DFT results

Crystal, Symmetry, Method, Largest squared electromechanical coupling factor for thickness-shear vibration [%], Largest effective e31 of a substrate-clamped film [C/m²], Maximum piezoelectric energy-harvesting figure of merit (FOM) [GPa]
SnV3O8, Cm, r2SCAN+U and HSE06, 9.5, 1.91, 10.3
Pr3Si2O7Cl3, P21, r2SCAN, 3.4, 0.27, 0.64